| Formula | Space group | System | Theory | Result |
|---|---|---|---|---|
| CaGa2O6Zr | I-42m | at 5 GPa | DFT (PBEsol) | lattice constant a 5.229 Å; lattice constant c 7.589 Å; density 5.870 g/cm³; mean distance to the nearest neighbour 1.996 Å; mean distance from the Ga site to its 6 nearest neighbours 1.932 Å |
| SnSi2Ge3 | C222 | +2% biaxial strain in the (001) plane | DFT (PBEsol) | longest distance from Ge to its first shell of neighbours 2.611 Å; strain normal to the (001) plane -1.679 % |